Simulation summary

* low-density a-InGaZnO₄ (ρ = 4.75 g/cm³), H on metal at an O vacancy holding two H (charge 0): r2SCAN (remark: such values missed their lab check, which had only other elements; a learned potential made the glass) unsigned quadrupolar coupling C_Q of the ²H nucleus, average of 16 sites 0.062 MHz, smallest absolute ²H quadrupole coupling constant C_Q among 16 sites 0.030 MHz, largest ²H NMR quadrupolar coupling magnitude C_Q in a set of 16 sites 0.095 MHz, 1σ dispersion in the magnitude of C_Q (e²qQ/h) for ²H over 16 sites 0.019 MHz, size of the quadrupole coupling C_Q of ²H (mean over the 3 sites where it's bonded to 1 Ga and 1 Zn) 0.076 MHz, size of the quadrupole coupling C_Q of ²H (mean over the 3 sites where it's bonded to 1 In and 1 Zn) 0.055 MHz